Task: estimate the DFT (r2SCAN) result for ReFe$_{6}$B$_{3}$ in P6$_{3}$mc, no. 186.
Answer: largest site-resolved magnetic moment 2.48 μB, spontaneous magnetization 1.66 T, magnitude of the spin polarization at the Fermi level 32 % and min(E$_{non}$-FM) − E$_{FM}$ 88.1 meV per magnetic atom

Task: estimate the r2SCAN+rVV10 result for CoGeMo$_{2}$Se$_{6}$ in P-3m1, no. 164.
Answer: formation enthalpy -0.41 eV per atom